Zr2NiOsBi2 [I-42d] was studied in r²SCAN, where its nearest neighbours (Ni–Bi) equals 2.71 Å and its nearest neighbours (Zr–Os) equals 2.74 Å.
La2GeSi3 [Pmm2] was studied in r²SCAN, where its electrons per atom (filled shells, La 5d) equals 2.2, its band centre from the Fermi level (filled shells, La 5d) equals -2.52 eV, its electrons per atom (filled shells, La 4f) equals 0.2, its band centre from the Fermi level (filled shells, La 4f) equals -1.31 eV, its electrons per atom (filled shells, Ge 4s) equals 1.3 and its band centre from the Fermi level (filled shells, Ge 4s) equals -8.96 eV.
Hf2Mn3Ni [R-3m] was studied in r²SCAN, where its field gradient Vzz (Hf) equals -8.50 ×10²¹ V/m², its field gradient's asymmetry (Hf) equals 0.00, its quadrupole coupling size (Hf) equals 693 MHz, its highest NQR line (Hf) equals 149 MHz, its field gradient Vzz (Mn) equals -3.11 ×10²¹ V/m² and its field gradient's asymmetry (Mn) equals 0.02.
Gd2Co7 [P63/mmc] was studied in r²SCAN, where its nearest neighbours (Co–Co) equals 2.37 Å and its nearest neighbours (Gd–Co) equals 2.91 Å.
Li3NpN3 [Pm-3m] was studied in r²SCAN, where its formation energy equals -1.08 eV per atom.
Ba3AlO [Pm-3m] was studied in r²SCAN+rVV10, where its hydrostatic bulk modulus equals 37.2 GPa.
Within r²SCAN, HfMnZn4 [F-43m] is found to have a field gradient Vzz (Hf) of 3.18 ×10²¹ V/m², a field gradient's asymmetry (Hf) of 0.00, a quadrupole coupling size (Hf) of 259 MHz, a highest NQR line (Hf) of 55.5 MHz, a field gradient Vzz (Mn) of 1.76 ×10²¹ V/m² and a field gradient's asymmetry (Mn) of 0.00.
TiVGa2 [P4/mmm] was studied in r²SCAN, where its shear modulus equals 77.4 GPa, its Young's modulus equals 192 GPa, its Poisson ratio equals 0.24, its density equals 6.67 g/cm³, its hydrostatic bulk modulus equals 122 GPa and its universal anisotropy index equals 1.3.